r2SCAN+rVV10 run on OsBr4 [Cmmm], Fe_Os center, site fraction 1/6 finished: substitution energy E_sub = -1.34 eV
DFT (r2SCAN) run on MnLiPO5 [P-1], Si_P center, site fraction 1/4 finished: substitution energy E_sub = 0.52 eV
MACE-MPA-0 (machine-learned potential) run on BaSi2 [P6/mmm], Pd substituting for Si, 1 in 24 finished: substitution energy E_sub = -1.89 eV
r2SCAN+D3(BJ)-ATM run on NiAs-type AlAs, Na_Al center, site fraction 1/18 finished: substitution energy E_sub = 0.95 eV
DFT (r2SCAN) run on LaAu4ZnAl2 [R-3m], Ga substituting for Zn, 1 in 4 finished: substitution energy E_sub = 0.44 eV
DFT (LDA) run on IrTa3 [Pm-3n], Hf_Ta center, site fraction 1/24 (remark: doubtful: it includes the strain energy of another functional's geometry) finished: substitution energy E_sub = -0.06 eV
vdW-DF2 run on Sr2MnTe2F2 [P-4m2], Cu substituting for Mn, 1 in 4 (remark: doubtful: it includes the strain energy of another functional's geometry) finished: substitution energy E_sub = 1.04 eV
DFT-PBEsol run on CdB2GeO6 [R-3], Be substituting for B, 1 in 8 finished: substitution energy E_sub = 2.62 eV